{"formula": "Cs2K2HfS4", "sg": "C222", "xc": "r²SCANh", "theoretical band gap [eV]": 3.70}
{"formula": "PdPt5", "sg": "C2/m", "case": "at 7.5 GPa", "xc": "HSE06 hybrid DFT", "theoretical band gap [eV]": 0.00}
{"formula": "KIF", "sg": "I4/mmm", "xc": "DFT (PBEsol)", "theoretical band gap [eV]": 1.05}
{"formula": "MoReS4", "sg": "P-3m1", "xc": "r²SCAN+rVV10", "theoretical band gap [eV]": 0.00}
{"formula": "W2TiMoTe8", "sg": "P3m1", "xc": "optB86b-vdW", "theoretical band gap [eV]": 0.00}
{"formula": "CaPd4O8", "sg": "R-3m", "case": "using the BaPd4O8 cell parameters", "xc": "HISS+SOC", "remark": "doubtful", "theoretical band gap [eV]": 1.50}
{"formula": "C4H11NO2S", "sg": "Pmn21", "case": "+1.12% shear strain between [100] and [001]", "xc": "HSE06+D3", "theoretical band gap [eV]": 7.79}
{"formula": "YLuO3", "sg": "Pnma", "case": "+1.5% equibiaxial strain in (100)", "xc": "HSE06 hybrid DFT", "theoretical band gap [eV]": 5.90}
{"formula": "body-centered cubic Sn", "case": "at 3 GPa", "xc": "SCAN", "theoretical band gap [eV]": 0.00, "observed": "Sn (α (gray tin)) at ambient pressure: band gap 0.0 eV"}
{"formula": "AlIn2GaP3Sb", "sg": "Pm", "case": "-0.8% equibiaxial strain in (001)", "xc": "B3LYP", "theoretical band gap [eV]": 1.52}
{"formula": "Fe2ZnAl", "sg": "I4/mmm", "case": "ferromagnetic configuration", "xc": "WC", "theoretical band gap [eV]": 0.00}
{"formula": "BaSrLaTaO6", "sg": "Cm", "xc": "mBJ", "theoretical band gap [eV]": 4.97}
{"formula": "InGaB2As4", "sg": "Cm", "case": "at 10 GPa", "xc": "HSE06 hybrid DFT", "theoretical band gap [eV]": 0.66}
{"formula": "Ni2In3", "sg": "P-3m1", "case": "+2.4% strain along the [0001] axis, no transverse cell relaxation", "xc": "r2SCAN meta-GGA", "theoretical band gap [eV]": 0.00}
{"formula": "Ba3Tl2O6", "sg": "I4/mmm", "case": "using the Ba3In2O6 cell parameters", "xc": "AM05", "theoretical band gap [eV]": 0.00}
{"formula": "TaMoCN", "sg": "P3m1", "xc": "r2SCAN meta-GGA", "theoretical band gap [eV]": 0.00}
{"formula": "SrCaPd2Al4Si2", "sg": "C2", "case": "+1.2% equibiaxial strain in (100)", "xc": "HSE06 hybrid DFT", "theoretical band gap [eV]": 0.00}
{"formula": "La2CuO4", "sg": "Cmce", "case": "+3% equibiaxial strain in (001)", "xc": "MVS", "theoretical band gap [eV]": 0.00}
{"formula": "CI4", "sg": "I-42m", "xc": "HSE06+D3", "theoretical band gap [eV]": 2.17}
{"formula": "CaLa2Se3", "sg": "P-3m1", "xc": "r2SCAN meta-GGA", "theoretical band gap [eV]": 0.00}
{"formula": "V3WNi3Si5", "sg": "R3m", "xc": "BEEF-vdW", "theoretical band gap [eV]": 0.00}
{"formula": "BaCoC2O6", "sg": "R-3m", "case": "spin-unpolarized", "xc": "AM05", "remark": "doubtful: the cells may be in different spin or electronic states, so their differences needn't come from the stated change", "theoretical band gap [eV]": 0.00}
{"formula": "K2CaI4", "sg": "I4/mmm", "xc": "DD-PBE0", "theoretical band gap [eV]": 5.54}
{"formula": "K2MgZrSe3S", "sg": "C2/m", "case": "C2/m ordering, 50% unlike pairs", "xc": "HSE06 hybrid DFT", "theoretical band gap [eV]": 1.72}